tetragonal CdCl6GeSr (space group P42nm); r2SCAN+rVV10; mean atoms-in-molecules (AIM) basin volume for Sr: 18.8 Å³; mean atoms-in-molecules (AIM) basin volume for Cd: 16.0 Å³; mean atoms-in-molecules (AIM) basin volume for Ge: 16.6 Å³; mean atoms-in-molecules (AIM) basin volume for Cl: 33.1 Å³
monoclinic BaCuP2Zn (space group C2/m); DFT (r2SCAN); mean atoms-in-molecules (AIM) basin volume for Ba: 27.9 Å³; mean atoms-in-molecules (AIM) basin volume for Cu: 13.3 Å³; mean atoms-in-molecules (AIM) basin volume for Zn: 14.5 Å³; mean atoms-in-molecules (AIM) basin volume for P: 26.6 Å³
monoclinic Br4F2In2U (space group C2/m); r2SCAN+rVV10; mean atoms-in-molecules (AIM) basin volume for In: 30.5 Å³; mean atoms-in-molecules (AIM) basin volume for U: 19.2 Å³; mean atoms-in-molecules (AIM) basin volume for Br: 35.4 Å³; mean atoms-in-molecules (AIM) basin volume for F: 16.6 Å³
monoclinic AlAt5Y4 (space group C2/m); r2SCAN+rVV10; mean atoms-in-molecules (AIM) basin volume for Y: 19.0 Å³; mean atoms-in-molecules (AIM) basin volume for Al: 38.3 Å³; mean atoms-in-molecules (AIM) basin volume for At: 49.6 Å³
tetragonal Ca2GaPt4Zn3 (space group P-4m2); DFT (r2SCAN); mean atoms-in-molecules (AIM) basin volume for Ca: 13.7 Å³; mean atoms-in-molecules (AIM) basin volume for Pt: 25.4 Å³; mean atoms-in-molecules (AIM) basin volume for Zn: 13.7 Å³; mean atoms-in-molecules (AIM) basin volume for Ga: 14.7 Å³
orthorhombic Ge3Ru3Sc2Zr (space group Amm2); DFT (r2SCAN); mean atoms-in-molecules (AIM) basin volume for Sc: 10.4 Å³; mean atoms-in-molecules (AIM) basin volume for Zr: 13.3 Å³; mean atoms-in-molecules (AIM) basin volume for Ru: 19.6 Å³; mean atoms-in-molecules (AIM) basin volume for Ge: 17.9 Å³
orthorhombic O12VW4 (space group Fmmm); r2SCAN+U; mean atoms-in-molecules (AIM) basin volume for V: 8.6 Å³; mean atoms-in-molecules (AIM) basin volume for W: 9.6 Å³; mean atoms-in-molecules (AIM) basin volume for O: 13.2 Å³
monoclinic Br2I4Rb2Ti (space group C2/m); r2SCAN+rVV10; mean atoms-in-molecules (AIM) basin volume for Rb: 29.4 Å³; mean atoms-in-molecules (AIM) basin volume for Ti: 10.0 Å³; mean atoms-in-molecules (AIM) basin volume for I: 46.6 Å³; mean atoms-in-molecules (AIM) basin volume for Br: 36.6 Å³
tetragonal CuHf2Ir (space group P4/mmm); DFT (r2SCAN); mean atoms-in-molecules (AIM) basin volume for Hf: 13.6 Å³; mean atoms-in-molecules (AIM) basin volume for Ir: 24.3 Å³; mean atoms-in-molecules (AIM) basin volume for Cu: 16.8 Å³
cubic ClCuH3N (space group I213); r2SCAN+rVV10; mean atoms-in-molecules (AIM) basin volume for Cu: 16.5 Å³; mean atoms-in-molecules (AIM) basin volume for N: 14.6 Å³; mean atoms-in-molecules (AIM) basin volume for H: 3.4 Å³; mean atoms-in-molecules (AIM) basin volume for Cl: 29.3 Å³
tetragonal Mn2TiV (space group P4/mmm); DFT (r2SCAN); mean atoms-in-molecules (AIM) basin volume for Ti: 10.6 Å³; mean atoms-in-molecules (AIM) basin volume for V: 11.3 Å³; mean atoms-in-molecules (AIM) basin volume for Mn: 15.9 Å³
monoclinic BaMn8O16 (space group P2/c); r2SCAN+U; mean atoms-in-molecules (AIM) basin volume for Ba: 24.9 Å³; mean atoms-in-molecules (AIM) basin volume for Mn: 6.9 Å³; mean atoms-in-molecules (AIM) basin volume for O: 12.2 Å³
hexagonal CuNi6V (space group P-6m2); DFT (r2SCAN); mean atoms-in-molecules (AIM) basin volume for V: 9.2 Å³; mean atoms-in-molecules (AIM) basin volume for Ni: 11.1 Å³; mean atoms-in-molecules (AIM) basin volume for Cu: 10.3 Å³
rhombohedral Rh4Sn3Y (space group R-3m); DFT (r2SCAN); mean atoms-in-molecules (AIM) basin volume for Y: 14.2 Å³; mean atoms-in-molecules (AIM) basin volume for Rh: 19.2 Å³; mean atoms-in-molecules (AIM) basin volume for Sn: 17.3 Å³
monoclinic B3LaO10Yb4 (space group Cm); DFT (r2SCAN); mean atoms-in-molecules (AIM) basin volume for La: 19.0 Å³; mean atoms-in-molecules (AIM) basin volume for Yb: 14.8 Å³; mean atoms-in-molecules (AIM) basin volume for B: 1.7 Å³; mean atoms-in-molecules (AIM) basin volume for O: 15.1 Å³
hexagonal B3H18LiMgN2 (space group P63/m); DFT (r2SCAN); mean atoms-in-molecules (AIM) basin volume for Li: 3.9 Å³; mean atoms-in-molecules (AIM) basin volume for Mg: 5.2 Å³; mean atoms-in-molecules (AIM) basin volume for B: 3.7 Å³; mean atoms-in-molecules (AIM) basin volume for N: 17.6 Å³; mean atoms-in-molecules (AIM) basin volume for H: 8.3 Å³
orthorhombic AsLa4P3 (space group Cmmm); r2SCAN+rVV10; mean atoms-in-molecules (AIM) basin volume for La: 22.5 Å³; mean atoms-in-molecules (AIM) basin volume for As: 34.8 Å³; mean atoms-in-molecules (AIM) basin volume for P: 33.3 Å³
monoclinic Br12Ca5Ge (space group C2/m); r2SCAN+rVV10; mean atoms-in-molecules (AIM) basin volume for Ca: 13.7 Å³; mean atoms-in-molecules (AIM) basin volume for Ge: 17.8 Å³; mean atoms-in-molecules (AIM) basin volume for Br: 39.9 Å³
CaAg7Al5 (space group Imm2); DFT (r2SCAN); mean atoms-in-molecules (AIM) basin volume for Ca: 13.8 Å³; mean atoms-in-molecules (AIM) basin volume for Ag: 21.7 Å³; mean atoms-in-molecules (AIM) basin volume for Al: 12.7 Å³
SrLaZnRuO6 (space group Pc); DFT (r2SCAN); mean atoms-in-molecules (AIM) basin volume for Sr: 15.4 Å³; mean atoms-in-molecules (AIM) basin volume for La: 17.7 Å³; mean atoms-in-molecules (AIM) basin volume for Zn: 8.3 Å³; mean atoms-in-molecules (AIM) basin volume for Ru: 9.6 Å³; mean atoms-in-molecules (AIM) basin volume for O: 12.1 Å³
tetragonal Cu2ScZr (space group P4/mmm); DFT (r2SCAN); mean atoms-in-molecules (AIM) basin volume for Sc: 11.5 Å³; mean atoms-in-molecules (AIM) basin volume for Zr: 16.0 Å³; mean atoms-in-molecules (AIM) basin volume for Cu: 20.5 Å³
trigonal GaNiPtSc (space group P-3m1); DFT (r2SCAN); mean atoms-in-molecules (AIM) basin volume for Sc: 10.4 Å³; mean atoms-in-molecules (AIM) basin volume for Ni: 15.0 Å³; mean atoms-in-molecules (AIM) basin volume for Pt: 23.0 Å³; mean atoms-in-molecules (AIM) basin volume for Ga: 14.5 Å³
RbSnP2S7 (space group C2); r2SCAN+rVV10; mean atoms-in-molecules (AIM) basin volume for Rb: 29.3 Å³; mean atoms-in-molecules (AIM) basin volume for Sn: 18.2 Å³; mean atoms-in-molecules (AIM) basin volume for P: 10.2 Å³; mean atoms-in-molecules (AIM) basin volume for S: 30.3 Å³
tetragonal Fe4Ge6La (space group I-42m); DFT (r2SCAN); mean atoms-in-molecules (AIM) basin volume for La: 19.9 Å³; mean atoms-in-molecules (AIM) basin volume for Fe: 12.1 Å³; mean atoms-in-molecules (AIM) basin volume for Ge: 18.1 Å³